HSE06 run on chalcopyrite MgSiP2 [I-42d], Mo substituting for Mg, 1 in 16 finished: computed largest eigenvalue gap in the neighborhood of the Fermi level = 1.047 eV, computed E_gap (HOMO-LUMO) = 1.047 eV [lab value: undoped MgSiP2 (chalcopyrite, I-42d): band gap 2.03 eV]
PBEsol run on FeGa4 [Im-3m], neutral Fe-on-Ga antisite, 25-atom cell, Fe-rich finished: formation enthalpy = 0.17 eV